Task: estimate the DFT-PBEsol result for rhombohedral KSnS$_{2}$ in R-3m (uniaxial [0001] strain of +3%, laterally clamped).
Answer: DOS near E$_{F}$ (about ±0.2 eV) 0.730 states/eV per atom, average v$_{F}$ 2.577 10⁵ m/s, strain energy 4.464 meV atom⁻¹ and tension-positive uniaxial stress 2.059 GPa

Task: estimate the DFT (LDA) result for ZrNbTi2Si4 in Pmm2 (at 10 GPa).
Answer: DOS near E$_{F}$ (about ±0.2 eV) 0.518 states/eV per atom

Q: What does DFT (r2SCAN) give for monoclinic Au$_{3}$CuSn$_{4}$ in P2/m (uniaxially strained by +1.5% along [001])?
A: The DOS near E$_{F}$ (about ±0.2 eV) is 0.322 states/eV per atom, the strain energy is 0.549 meV atom⁻¹ and the tension-positive uniaxial stress is 0.547 GPa.

Task: estimate the DFT (r2SCAN) result for trigonal TaW$_{2}$N$_{3}$ in P-3m1.
Answer: DOS near E$_{F}$ (about ±0.2 eV) 0.466 states/eV per atom

Q: What does DFT-PBE give for CuBeP in P4/nmm?
A: The DOS near E$_{F}$ (about ±0.2 eV) is 0.160 states/eV per atom.

Task: estimate the WC result for TaNbC2 in P4/mmm (+1.5% uniaxial strain along [110], other dimensions held).
Answer: DOS near E$_{F}$ (about ±0.2 eV) 0.344 states/eV per atom, average v$_{F}$ 8.420 10⁵ m/s, strain energy 4.777 meV atom⁻¹ and tension-positive uniaxial stress 9.235 GPa

Q: What does DFT-PBEsol give for monoclinic Fe$_{3}$NiAs$_{4}$ in Pm (remark: doubtful)?
A: The DOS near E$_{F}$ (about ±0.2 eV) is 0.477 states/eV per atom.

Task: estimate the DFT (r2SCAN) result for orthorhombic ordered Ta$_{0.2}$Nb$_{0.8}$N in Amm2 (under biaxial strain of +2.25% in the (001) plane, other dimensions fixed).
Answer: DOS near E$_{F}$ (about ±0.2 eV) 0.055 states/eV per atom, strain energy 27.39 meV atom⁻¹ and direction-averaged in-plane stress σ$_{ip}$ (positive for tension) 17.37 GPa